DFT results

B1 Ga3 Mo3 in Imm2, no. 44 was studied in r2SCAN (remark: doubtful: the cell and its end members may not have kept one structure), where its formation energy referenced to the Immm phases of Mo₃B₄ and Mo₃Ga₄ equals 246.2 meV/atom.
Within HSE06, Mo3Ga2B2 in Immm (remark: doubtful: it includes the strain energy of another functional's geometry) is found to have a formation energy referenced to the Immm phases of Mo₃B₄ and Mo₃Ga₄ of 325.7 meV/atom.